{"compound": "La6AlSb", "space_group": "P4/mmm", "method": "PBEsol", "theoretical density [g/cm^3]": 6.945, "mean nearest-neighbour (NN) spacing [Å]": 3.454, "unit cell dimension a [Å]": 4.893, "unit-cell parameter c [Å]": 9.810, "average nearest-neighbor distance at the 12-coordinate Sb site [Å]": 3.471}
{"compound": "GaAlNSb", "space_group": "Pmm2", "method": "PBEsol", "mean density of states in a window of roughly ±0.2 eV centred on E_F [states/eV per atom]": 0.307, "Fermi velocity averaged over the Fermi surface [10⁵ m/s]": 7.613}
{"compound": "CuZnO2", "space_group": "P-4m2", "method": "revTPSS", "calculated band gap E_g [eV]": 0.00}
{"compound": "Co4B3", "space_group": "C2/c", "system": "at a pressure of 10 GPa", "method": "PBEsol", "net magnetic moment μ [μB/atom]": 0.10}
{"compound": "ilmenite-type MgSnO3", "method": "rigid-ion Morse (force field)", "arithmetic mean of the Voigt and Reuss shear moduli [GPa]": 68.86, "E_VRH [GPa]": 179.2, "stiffness matrix element C11 [GPa]": 286.4, "stiffness matrix element C12 [GPa]": 115.6, "stiffness matrix element C13 [GPa]": 84.22, "stiffness matrix element C33 [GPa]": 225.6}
{"compound": "Au3In3N2Bi2", "space_group": "P4mm", "method": "PET-OMat-S (machine-learned potential)", "remark": "without LO-TO splitting", "highest phonon wavenumber at q = 0 (without LO–TO splitting) [cm-1]": 467}
{"compound": "PbGe", "space_group": "I-4m2", "method": "PET-MAD-S 1.6 (machine-learned potential)", "formation enthalpy [eV atom⁻¹]": 0.34}
{"compound": "FePtPd2Ni4", "space_group": "P4mm", "method": "PBEsol", "average volume per atom [Å³/atom]": 12.3}
{"compound": "SnGe2Te3", "space_group": "Cm", "method": "optB86b-vdW", "calculated direct gap E_g,dir [eV]": 0.547}
{"compound": "HfSn3S8", "system": "sheet, biaxial strain ε_∥ = +1%", "method": "PBEsol", "mean nearest-neighbour (NN) spacing [Å]": 2.564, "separation of the outermost nuclei along the surface normal [Å]": 2.919, "minimum distance from Hf to its nearest neighbors [Å]": 2.560, "maximum first-shell bond length around hafnium [Å]": 2.560}
{"compound": "Fe5GaC2", "space_group": "I4/mcm", "method": "PBE", "unit cell dimension a [Å]": 5.630, "unit-cell parameter c [Å]": 10.04}
{"compound": "LuVO3", "space_group": "Imma", "method": "r²SCAN+rVV10", "mean density of states in a window of roughly ±0.2 eV centred on E_F [states/eV per atom]": 0.370, "DOS spin polarization near E_F [%]": 100, "maximum local spin moment [Bohr magnetons]": 1.828, "experiment": "LuVO3 (distorted perovskite, Pnma): ordered moment 1.18 μB (for V, 4.2 K, neutron diffraction)"}
{"compound": "Bi5SbSe4Te5", "space_group": "P3m1", "method": "PBEsol+D3(BJ)", "remark": "doubtful: it includes the strain energy of another functional's geometry", "formation enthalpy [eV atom⁻¹]": -0.22}
{"compound": "CoRu", "space_group": "Cmcm", "method": "PBEsol", "K_0 [GPa]": 318}
{"compound": "Li2Sr6SbAsO12", "space_group": "R-3", "system": "+0.8% biaxial strain in the (11-20) plane", "method": "PBEsol", "strain energy per atom [meV atom⁻¹]": 1.001, "average in-plane stress (tensile positive) [GPa]": 1.505}
{"compound": "MgB2SnO6", "space_group": "R-3", "method": "r2SCAN", "remark": "without LO-TO splitting", "highest phonon wavenumber at q = 0 (without LO–TO splitting) [cm-1]": 1247}
{"compound": "TiSn3S7Te", "space_group": "R3m", "system": "biaxially strained by +1.5% in the (0001) plane, cell otherwise fixed", "method": "PBE", "mean nearest-neighbour (NN) spacing [Å]": 2.560, "minimum distance from Te to its nearest neighbors [Å]": 2.938, "maximum first-shell bond length around tellurium [Å]": 2.938}
{"compound": "Zn3SiO5", "space_group": "P4/nmm", "system": "+1% biaxial strain in the (001) plane", "method": "LDA", "remark": "doubtful", "directional harmonic mean hole mass ⟨1/m_h*⟩⁻¹ [mₑ]": 1.423}
{"compound": "wurtzite GaAs", "system": "biaxially strained by -0.75% in the (0001) plane", "method": "GFN1-xTB (tight binding)", "strain energy per atom [meV atom⁻¹]": 1.022, "average in-plane stress (tensile positive) [GPa]": -0.948}
{"compound": "Ir3Ni5", "space_group": "Cmm2", "method": "PET-OMat-S (machine-learned potential)", "K_0 [GPa]": 243}
{"compound": "ordered ZnTe0.25Se0.75", "space_group": "P-43m", "system": "at a pressure of 8 GPa", "method": "PBEsol+D3", "directional harmonic mean hole mass ⟨1/m_h*⟩⁻¹ [mₑ]": 0.218}
{"compound": "TiN", "space_group": "Fm-3m", "system": "constrained to the TiC lattice", "method": "LDA", "stiffness matrix element C44 [GPa]": 169.0, "Poisson's ratio (Voigt–Reuss–Hill average)": 0.207, "longitudinal wave velocity of the polycrystalline aggregate [km s⁻¹]": 9.602, "polycrystalline transverse sound velocity [km s⁻¹]": 5.839, "θ_D from the mean sound velocity [K]": 902.4, "experiment": "unstrained TiN (B1, Fm-3m): Debye temperature 636 K (calorimetric, computed per mole of metal atoms only, low-temperature specific heat); unstrained TiN (Fm-3m): Poisson's ratio 0.23 (298 K), longitudinal speed of sound 9.4 km/s (Brillouin scattering), transverse speed of sound 5.72 km/s (Brillouin scattering); unstrained TiN (cubic, Fm-3m): C44 163 GPa"}
{"compound": "SnC", "space_group": "F-43m", "system": "constrained to the TiC lattice", "method": "PET-OMat-S (machine-learned potential)", "longitudinal wave velocity of the polycrystalline aggregate [km s⁻¹]": 7.176, "polycrystalline transverse sound velocity [km s⁻¹]": 3.385, "θ_D from the mean sound velocity [K]": 478.9}
{"compound": "Mo4S7Se", "space_group": "P3m1", "method": "GFN1-xTB (tight binding)", "remark": "doubtful: it relaxed to a cell whose proportions differ from the given one's by over 8%", "K_0 [GPa]": 52}
{"compound": "AlScTa2O8", "space_group": "P2", "system": "[001] axis strained uniaxially by +2%", "method": "PBEsol", "maximum first-shell bond length around scandium [Å]": 2.130, "average transverse strain [%]": -0.573}
{"compound": "Ti4Hf2CN", "space_group": "P-3m1", "method": "LDA", "average volume per atom [Å³/atom]": 14.2}
{"compound": "rhombohedral AgBiSe2", "method": "PET-MAD-S 1.6 (machine-learned potential)", "softest optical mode frequency at q = 0 (negative if unstable) [cm-1]": 58.86}
{"compound": "ordered In0.5Ga0.5As", "space_group": "P3m1", "system": "constrained to the InGaP2 lattice", "method": "HSE06", "calculated direct gap E_g,dir [eV]": 0.858, "experiment": "unstrained In0.5Ga0.5As (alloy, F-43m): band gap 0.81 eV"}
{"compound": "LiBiZr2Se6", "space_group": "Pmm2", "system": "at 0.5 GPa", "method": "LDA", "remark": "doubtful: the gap is so narrow that the bands may be inverted", "directional harmonic mean hole mass ⟨1/m_h*⟩⁻¹ [mₑ]": 0.595}
{"compound": "NiO", "space_group": "R-3m", "system": "+2% biaxial strain in the (11-20) plane", "method": "PBEsol", "strain along the (11-20) plane normal [%]": -2.095}
{"compound": "face-centered cubic Zn", "method": "PBE", "remark": "doubtful", "Fermi-level density of states [states/eV per atom]": 0.337, "Fermi velocity averaged over the Fermi surface [10⁵ m/s]": 13.54}
{"compound": "Mo3TaCo12", "space_group": "R-3m", "method": "LDA (VWN)", "mean density of states in a window of roughly ±0.4 eV centred on E_F [states/eV per atom]": 0.904}